At the harmonic transition-state theory on r²SCAN+rVV10//rev-vdW-DF2 level, *CH3C(O)O + *O → *CH2C(O)O + *OH on Ir(100) (remark: the same calculation in rev-vdW-DF2 missed its lab check on barriers; the barrier may be too low, as DFT didn't follow the whole path) shows a base-10 logarithm of the per-site reverse rate constant in s⁻¹ at 300 °C and unit coverages of 0.7.
According to harmonic transition-state theory on RPBE//rev-vdW-DF2, SiH3Cl* scission to SiH3* + Cl* on Si-terminated CoSi2 (111) precovered by 3.4 C5H4Et (EtCp) nm⁻² (1.49 nm² cell) (remark: the layer rearranges into a lower form than its reference; the surface itself rearranges; the layer has a lower arrangement that the search missed; no saddle, and the path may rise further) has a base-10 logarithm of the per-site reverse rate constant in s⁻¹ at 300 °C and unit coverages of -12.9.